DFT results

Si(100)-(2×1), with one Br on each dimer atom, surface Si atom (bonded to 3 Si, and to O of the adsorbate; 2.1 Å below the adsorbate-free surface's top heavy atom) beside reacted MoO2Cl2 (turned into BrCl2MoO2 (with Br from the slab, on Si)), coverage 0.85 per nm² by r2SCAN+rVV10 (remark: other products may be lower) -> lower end of the Si–Si bond-length range 2.36 Å, upper end of the Si–Si bond-length range 2.39 Å, Si–O bond length to the adsorbate 1.65 Å